First-principles data

DD-RSH-CAM gives copper substituting for magnesium in cubic MgZn3Se4 (P-43m) (ordered alloy) (remark: this charge state isn't settled) a nearest-neighbour Cu–Se distance, charge state +1 of 2.43 Å, an off-centre displacement of the Cu atom at charge +1 of 0.10 Å, a nearest-neighbour Cu–Se distance, charge state 0 of 2.47 Å, an off-centre displacement of the Cu atom at charge 0 of 0.00 Å, a nearest-neighbour Cu–Se distance, charge state -1 of 2.45 Å and an off-centre displacement of the Cu atom at charge -1 of 0.01 Å.